Simulation summary

| formula | space group | system | method | remark | result |
|---|---|---|---|---|---|
| Ge4 Zr5 | #14 | (100) surface | DFT-r2SCAN | - | surface energy σ 1.51 J/m2 |
| Cu2 Hf1 In1 | #225 | (110) surface | DFT-r2SCAN | - | WF 4.62 eV |
| Bi1 Ca1 O3 | #146 | - | DFT-r2SCAN | - | calculated E_gap 2.00 eV |
| Nb2 Ni1 Si2 | #12 | - | DFT-r2SCAN | - | formation energy from the elements -0.74 eV atom⁻¹ |
| Al1 As1 Cd1 Se1 | #29 | - | an optimally tuned hybrid (PBE-based, with a spin-orbit correction) | - | excess of the minimum direct energy gap over E_g as predicted by the optimally tuned hybrid 0.00 eV |
| As1 In1 S3 | #36 | K_i defect | r2SCAN+rVV10, against HSE06's band edges | - | position of the defect's donor level below E_CBM 0.29 eV; acceptor energy level E_A measured from the top of the valence band 1.21 eV; deepest defect level measured from the nearest band edge 0.29 eV |
| Bi1 La1 O3 | #161 | - | DFT-HSE06 | - | calculated direct band gap 4.62 eV; calculated band gap with SOC 4.14 eV; mass density 7.37 g cm⁻³; E_hull (compound itself excluded from the hull) 89 meV atom⁻¹ |
| Ge1 N26 Y27 | #225 | - | r2SCANh | the magnetic order is undecided | magnetic moment per atom 0.01 μB per atom |